tetragonal Ba₂IrZnN [P4/mmm] | HISS+SOC | density of states within about 0.2 eV of the Fermi level 0.409 states/eV per atom
trigonal HfMoSi₂C₄ [P3m1], +1% equibiaxial strain in (0001) | HSE (remark: doubtful: the average over energy may be far from the value at the Fermi level itself, and can even change the other way) | density of states within about 0.2 eV of the Fermi level 0.253 states/eV per atom
trigonal TiV₃C₂P₂ [P3m1] | GGA-PBEsol | density of states within about 0.2 eV of the Fermi level 0.356 states/eV per atom | shear modulus (Hill average) 160.0 GPa | Young's modulus (Hill average) 390.5 GPa | elastic constant C11 390.3 GPa | elastic constant C12 118.5 GPa | elastic constant C13 168.1 GPa
tetragonal VMnIn [I4mm] | optB88-vdW | density of states within about 0.2 eV of the Fermi level 1.101 states/eV per atom | mean Fermi velocity 2.019 10⁵ m/s
cubic Nb₃W [Pm3̄n] | optB86b-vdW | density of states within about 0.2 eV of the Fermi level 1.234 states/eV per atom
hexagonal CaCu₂Al [P6₃/mmc], in the BaCu₂Al lattice | r²SCAN | density of states within about 0.2 eV of the Fermi level 0.440 states/eV per atom
tetragonal BaNiGe [P4/nmm] | GGA-PBEsol | density of states within about 0.2 eV of the Fermi level 0.779 states/eV per atom | shear modulus (Hill average) 13.42 GPa | Young's modulus (Hill average) 33.52 GPa | elastic constant C11 75.44 GPa | elastic constant C12 2.59 GPa | elastic constant C13 12.12 GPa
orthorhombic NbWPt₂ [Pmmm] | HSE | density of states within about 0.2 eV of the Fermi level 0.566 states/eV per atom | mean Fermi velocity 4.973 10⁵ m/s
orthorhombic ScGa₂ [Cmcm] | GGA-PBEsol | density of states within about 0.2 eV of the Fermi level 0.556 states/eV per atom
tetragonal Nb₃CrMo₄ [P4/mmm], in the Nb₃TiMo₄ lattice | HSE | density of states within about 0.2 eV of the Fermi level 0.454 states/eV per atom
hexagonal AgTi₄SnC₂ [P6̄m2], in the MgTi₄SnC₂ lattice | mBEEF | density of states within about 0.2 eV of the Fermi level 0.578 states/eV per atom
trigonal ordered In₀.₅Ga₀.₅Sb₀.₇₅As₀.₂₅ [P3m1], (0001)-plane biaxial strain: +3%, cell clamped out of plane | HSE | density of states within about 0.2 eV of the Fermi level 0.044 states/eV per atom | energy relative to the unstrained cell 18.80 meV/atom | mean in-plane stress, positive in tension 3.076 GPa